orthorhombic Zn2Mg2SiGeO8 (space group No. 44) was studied in LDA (remark: doubtful: it includes the strain energy of another functional's geometry), where its alloy formation enthalpy from the Imma parent compounds MgZnSiO4 and MgZnGeO4 equals 2.791 meV atom⁻¹.